| Compound | Space group | Functional | Remark | Result |
|---|---|---|---|---|
| La2Pd4CuSb3 | P-4m2 | r2SCAN meta-GGA | - | Im ε_inter at ħω = 3 eV 10; Im ε_inter at ħω = 5 eV 6.9 |
| In5Ga5Sn | P-6m2 | r2SCAN meta-GGA | - | Ga 4p electron count per atom (filled states) 1.9; gallium 4p band centre (filled states only, Fermi level at zero) -4.19 eV; Sn 5s electron count per atom (filled states) 1.5; tin 5s band centre (filled states only, Fermi level at zero) -6.62 eV; Sn 5p electron count per atom (filled states) 2.4; tin 5p band centre (filled states only, Fermi level at zero) -2.66 eV |
| ZrNb5 | Cmmm | r2SCAN meta-GGA | - | mean net atomic charge of Zr from Bader analysis 0.84 e; mean net atomic charge of Nb from Bader analysis -0.17 e |
| RbLiCu2(SO4)2(OH)·H2O | Cm | r2SCAN+U | - | S 3p electron count per atom (filled states) 1.2; occupied S 3p band center relative to the valence band maximum -8.15 eV; O 2p electron count per atom (filled states) 5.0; occupied O 2p band center relative to the valence band maximum -5.24 eV |
| TiNi4Zn3 | Pmma | r2SCAN meta-GGA | - | Ti 3d electron count per atom (filled states) 3.1; titanium 3d band centre (filled states only, Fermi level at zero) -2.44 eV; Ni 3d electron count per atom (filled states) 9.0; nickel 3d band centre (filled states only, Fermi level at zero) -2.05 eV; Zn 3d electron count per atom (filled states) 10; zinc 3d band centre (filled states only, Fermi level at zero) -7.45 eV |
| ErPdAs | Pnma | r2SCAN meta-GGA | metallic, and in good metals electrons carry most of the heat | Pugh ratio (K/G) 2.10; v_l 4.36 km/s; transverse sound velocity 2.36 km/s; Debye sound velocity v_D 2.63 km/s; T_Debye 295 K; minimum lattice thermal conductivity 0.72 W/mK |
| Hf2Ni5Ir | Pbam | r2SCAN meta-GGA | - | Hf 5d electron count per atom (filled states) 3.2; hafnium 5d band centre (filled states only, Fermi level at zero) -3.20 eV; Ni 3d electron count per atom (filled states) 8.8; nickel 3d band centre (filled states only, Fermi level at zero) -1.88 eV; Ir 5d electron count per atom (filled states) 8.1; iridium 5d band centre (filled states only, Fermi level at zero) -3.15 eV |
| BaIn6Sn2 | P4/mmm | r2SCAN meta-GGA | - | B_0 37 GPa |
| Mg2TaMoO6 | R3 | r2SCAN+U | - | stiffness coefficient c11 310 GPa; stiffness coefficient c12 130 GPa; stiffness coefficient c13 124 GPa; stiffness coefficient c33 278 GPa; stiffness coefficient c44 108 GPa; stiffness coefficient c14 -7.8 GPa |
| C12H8Br2N2O2Ru | Pc | r2SCAN+rVV10 | - | average atomic basin volume of nitrogen from Bader analysis 12.1 Å³; average atomic basin volume of hydrogen from Bader analysis 6.2 Å³; average atomic basin volume of ruthenium from Bader analysis 13.2 Å³; average atomic basin volume of carbon from Bader analysis 10.6 Å³; average atomic basin volume of oxygen from Bader analysis 20.6 Å³; average atomic basin volume of bromine from Bader analysis 39.1 Å³ |
| C28H34CoN4O12 | P-1 | r2SCAN+rVV10 | - | average volume per atom 9.0 Å³/atom |
| ScPd2Al3 | P6/mmm | r2SCAN meta-GGA | - | unscreened intraband plasma energy 5.08 eV; minimum principal-axis bare plasma energy ħω_p,min 4.79 eV; ħω of the lowest plasmon 16.64 eV; solar absorptance of an opaque sample 43 %; visible light transmittance of a 10 nm film 40 %; hyperbolic spectral bandwidth Δ(ħω) 0.00 eV |